Calculated properties

| compound | symmetry | system | theory | remark | result |
|---|---|---|---|---|---|
| Cu2Ag2Ba2Se3S | Cm, monoclinic | - | HSE06 | - | theoretical band gap 1.96 eV |
| Sn3PdLa3Ge2(10-10) surface | P-62m, hexagonal | 6.6 Å slab | BEEF-vdW | - | density of states within about 0.2 eV of the Fermi level 0.632 states/eV per atom |
| Pd3Pt3Y2 | Pmmm, orthorhombic | zinc at the platinum position (site 3 of 3), substituted fraction x = 1/12 | HSE06 | - | density of states within about 0.4 eV of the Fermi level 0.313 states/eV per atom |
| Zn4Cu3Ti | P4/mmm, tetragonal | - | HSE06 | - | density of states within about 0.4 eV of the Fermi level 0.393 states/eV per atom |
| Cd3Mg2Te5(1 0 0) surface | I-4m2, tetragonal | 6.9 Å slab | PBEsol+D3(BJ) | - | electron affinity 3.46 eV |
| ZrSrSe3 | Pnma, orthorhombic | - | PET-OMAD-S (machine-learned potential) | - | formation energy -1.63 eV per atom |
| Al2Pt2FeMnTi2 | P-4m2, tetragonal | neutral antisite titanium on the iron sublattice, 32-atom host supercell | PBEsol | doubtful | density of states within about 0.4 eV of the Fermi level 0.596 states/eV per atom; spin polarisation near the Fermi level -4.19 %; net spin moment of the cell 4.95 μB; largest spin moment on one atom 1.432 μB |
| Zn2Mg2S3Se | Pm, monoclinic | neutral magnesium vacancy (next to 4 S), 32-atom host supercell | HSE06 | - | theoretical widest gap near the Fermi level 3.103 eV; theoretical gap between filled and empty levels 0.000 eV; net spin moment of the cell 2 μB; largest spin moment on one atom 0.408 μB |
| ZnIr3V2(1 1 0) surface | P4/mmm, tetragonal | 7.9 Å slab | HSE06 | - | density of states within about 0.2 eV of the Fermi level 0.706 states/eV per atom |
| SnSiGe2Se8 | C2 | - | PBEsol | - | bulk modulus 18 GPa |
| Mg2SeI2 | P-3m1 | sheet, 3 layers | HISS+SOC | - | electron affinity 3.20 eV |
| Ge2As2Te5 | P-3m1, trigonal | cadmium at the germanium position, with 12.5% cadmium | LDA | - | theoretical widest gap near the Fermi level 0.428 eV; theoretical gap between filled and empty levels 0.428 eV |